crystal  symmetry  method  remark  result
Rb₆I₅  C2/m, #12  r2SCAN+rVV10  may be too low, without LO-TO splitting  highest phonon frequency 94 cm-1
AgGaSe₂O₈  C2/m, #12  DFT-r2SCAN  -  highest phonon frequency 965 cm-1; highest longitudinal phonon frequency at gamma 965 cm-1; mean phonon frequency 382 cm-1; Debye temperature of the mean phonon frequency 733 K; widest phonon gap 213 cm-1; zero point energy 71.1 meV/atom
GdK₂F₅  Pnma, #62  DFT-r2SCAN  -  highest phonon frequency 443 cm-1; highest longitudinal phonon frequency at gamma 443 cm-1; mean phonon frequency 207 cm-1; Debye temperature of the mean phonon frequency 396 K; widest phonon gap 0 cm-1; zero point energy 38.4 meV/atom
MoZrGaO₆  P4₂nm, #102  r2SCAN+U  -  highest phonon frequency 818 cm-1; mean phonon frequency 370 cm-1; Debye temperature of the mean phonon frequency 709 K; widest phonon gap 40 cm-1; zero point energy 68.7 meV/atom; isochoric specific heat at 298 K 0.481 J/(g K)
Zr4NbC5  I4/mmm  DFT-r2SCAN  -  highest phonon frequency 693 cm-1; mean phonon frequency 371 cm-1; Debye temperature of the mean phonon frequency 713 K; widest phonon gap 48 cm-1; zero point energy 69.1 meV/atom; isochoric specific heat at 298 K 0.363 J/(g K)
strontium selenogallate (SrGa₂Se₄)  Cccm, #66  r2SCAN+rVV10  -  highest phonon frequency 294 cm-1; mean phonon frequency 148 cm-1; Debye temperature of the mean phonon frequency 283 K; widest phonon gap 11 cm-1; zero point energy 27.5 meV/atom; isochoric specific heat at 298 K 0.305 J/(g K)
Pd₃As₂S₈  P3̄m1, #164  r2SCAN+rVV10  -  highest phonon frequency 536 cm-1; highest longitudinal phonon frequency at gamma 536 cm-1; mean phonon frequency 226 cm-1; Debye temperature of the mean phonon frequency 433 K; widest phonon gap 123 cm-1; zero point energy 42.0 meV/atom
Ag₃Ge₅P₆  I4̄3m, #217  DFT-r2SCAN  -  highest phonon frequency 389 cm-1; highest longitudinal phonon frequency at gamma 389 cm-1; mean phonon frequency 211 cm-1; Debye temperature of the mean phonon frequency 404 K; widest phonon gap 94 cm-1; zero point energy 39.2 meV/atom
Mg₂CaSe₃  Immm, #71  DFT-r2SCAN  -  highest phonon frequency 309 cm-1; highest longitudinal phonon frequency at gamma 304 cm-1; mean phonon frequency 158 cm-1; Debye temperature of the mean phonon frequency 302 K; widest phonon gap 0 cm-1; zero point energy 29.3 meV/atom
Ag2GeTe3  Cmc21  r2SCAN+rVV10  -  highest phonon frequency 244 cm-1; highest longitudinal phonon frequency at gamma 240 cm-1; mean phonon frequency 108 cm-1; Debye temperature of the mean phonon frequency 207 K; widest phonon gap 37 cm-1; zero point energy 20.1 meV/atom
TlRbSiS₃  C2/m, #12  r2SCAN+rVV10  -  highest phonon frequency 589 cm-1; highest longitudinal phonon frequency at gamma 589 cm-1; mean phonon frequency 195 cm-1; Debye temperature of the mean phonon frequency 374 K; widest phonon gap 90 cm-1; zero point energy 36.3 meV/atom
Ba3CaIrO6  R-3c  DFT-r2SCAN  may be too low, without LO-TO splitting  highest phonon frequency 584 cm-1
rhombohedral silver tantalate  R3c, #161  DFT-r2SCAN  -  highest phonon frequency 927 cm-1; mean phonon frequency 289 cm-1; Debye temperature of the mean phonon frequency 554 K; widest phonon gap 157 cm-1; zero point energy 53.7 meV/atom; isochoric specific heat at 298 K 0.305 J/(g K)
RhScBa₃O₆  R3̄c, #167  DFT-r2SCAN  -  highest phonon frequency 597 cm-1; highest longitudinal phonon frequency at gamma 597 cm-1; mean phonon frequency 285 cm-1; Debye temperature of the mean phonon frequency 546 K; widest phonon gap 14 cm-1; zero point energy 53.0 meV/atom
KCuHfS3  Cmcm  DFT-r2SCAN  -  highest phonon frequency 344 cm-1; mean phonon frequency 184 cm-1; Debye temperature of the mean phonon frequency 354 K; widest phonon gap 0 cm-1; zero point energy 34.3 meV/atom; isochoric specific heat at 298 K 0.366 J/(g K)
GeV₂O₄F₂  Pnma, #62  r2SCAN+U  -  highest phonon frequency 836 cm-1; mean phonon frequency 388 cm-1; Debye temperature of the mean phonon frequency 745 K; widest phonon gap 79 cm-1; zero point energy 72.2 meV/atom; isochoric specific heat at 298 K 0.599 J/(g K)